{"formula": "isolated Zr adatom on Ag(111)", "xc": "r2SCAN+rVV10", "shortest distance to an Ag atom at the most stable adsorption site [Å]": 2.70, "had at the global-minimum site (zero at the clean surface's outermost atom) [Å]": 2.04, "net atomic charge from Bader analysis at the most stable site [e]": 0.98, "magnitude of the Hirshfeld atomic spin population N↑ − N↓ of the adatom at the minimum-energy site [μ_B]": 1.83}